Computed values

When CoVO4 [Cmcm] is calculated with r2SCAN+U, the specific heat capacity at constant volume cV (T = 298 K) is 0.586 J g⁻¹ K⁻¹.

When LaYO2Se [P2_1/m] is calculated with r²SCAN, the specific heat capacity at constant volume cV (T = 298 K) is 0.319 J g⁻¹ K⁻¹.

When Fe2Sn(PO4)3 [R-3c] is calculated with r2SCAN+U (remark: Force constants that were fitted to randomly displaced supercells do give a clearly imaginary mode, which these waves may have missed), the specific heat capacity at constant volume cV (T = 298 K) is 0.585 J g⁻¹ K⁻¹.

When Ca5MnS6 [C2/m] is calculated with r²SCAN, the specific heat capacity at constant volume cV (T = 298 K) is 0.617 J g⁻¹ K⁻¹.

We ran r2SCAN+U on Cr(BF4)F [C2/c] and found that its specific heat capacity at constant volume cV (T = 298 K) is 0.797 J g⁻¹ K⁻¹.

We ran r²SCAN on Zn2GaO2N [Cmc2_1] and found that its specific heat capacity at constant volume cV (T = 298 K) is 0.467 J g⁻¹ K⁻¹.

When TlAlSiO4 [Pnma] is calculated with r²SCAN, the specific heat capacity at constant volume cV (T = 298 K) is 0.370 J g⁻¹ K⁻¹.

We ran r2SCAN+rVV10 on TiSn6F16 [C2/c] and found that its specific heat capacity at constant volume cV (T = 298 K) is 0.477 J g⁻¹ K⁻¹.

When MgGe(PO4)2 [C2/m] is calculated with r²SCAN, the specific heat capacity at constant volume cV (T = 298 K) is 0.655 J g⁻¹ K⁻¹.

We ran r2SCAN+rVV10 on Ca3Se2S [Immm] and found that its specific heat capacity at constant volume cV (T = 298 K) is 0.454 J g⁻¹ K⁻¹.

When BiSc3S6 [P2_1/m] is calculated with r²SCAN, the specific heat capacity at constant volume cV (T = 298 K) is 0.424 J g⁻¹ K⁻¹.

We ran r2SCAN+rVV10 on full-Heusler Ba2AuSb and found that its specific heat capacity at constant volume cV (T = 298 K) is 0.166 J g⁻¹ K⁻¹.

We ran r²SCAN on Na2HPO4 (sodium phosphate dibasic) [P2_1/c] and found that its specific heat capacity at constant volume cV (T = 298 K) is 0.902 J g⁻¹ K⁻¹.

We ran r²SCAN on AgCuIn2S4 [I-4] and found that its specific heat capacity at constant volume cV (T = 298 K) is 0.348 J g⁻¹ K⁻¹.

We ran r2SCAN+rVV10 on Cd4BeTe5 [I-4] and found that its specific heat capacity at constant volume cV (T = 298 K) is 0.216 J g⁻¹ K⁻¹.

We ran r2SCAN+rVV10 on Ba2MnHfSe5 [Cmc2_1] and found that its specific heat capacity at constant volume cV (T = 298 K) is 0.240 J g⁻¹ K⁻¹.